Computed values

[r2SCAN] K2H7P3O9 (space group P-1, triclinic) (remark: without LO-TO splitting): highest phonon wavenumber at q = 0 (without LO–TO splitting) = 3046 cm-1
[r2SCAN] Sr6YAlB6O18 (space group R-3, rhombohedral) (remark: without LO-TO splitting): highest phonon wavenumber at q = 0 (without LO–TO splitting) = 1338 cm-1
[r2SCAN] PtNi3Si4 (space group P21/m, monoclinic) (remark: without LO-TO splitting): highest phonon wavenumber at q = 0 (without LO–TO splitting) = 432 cm-1
[r2SCAN] Y2CaO4 (space group Pnma, orthorhombic) (remark: without LO-TO splitting): highest phonon wavenumber at q = 0 (without LO–TO splitting) = 650 cm-1
[r2SCAN+rVV10] Tl2SbF5 (space group Cmcm, orthorhombic) (remark: without LO-TO splitting): highest phonon wavenumber at q = 0 (without LO–TO splitting) = 517 cm-1
[r2SCAN+rVV10] AlRb6Sb3 (space group P21/m, monoclinic) (remark: without LO-TO splitting): highest phonon wavenumber at q = 0 (without LO–TO splitting) = 331 cm-1
[r2SCAN] LiRbO (space group Pnma, orthorhombic) (remark: without LO-TO splitting): highest phonon wavenumber at q = 0 (without LO–TO splitting) = 685 cm-1
[r2SCAN+rVV10] C5H9DyN2O8 (space group C2221, orthorhombic) (remark: without LO-TO splitting): highest phonon wavenumber at q = 0 (without LO–TO splitting) = 3463 cm-1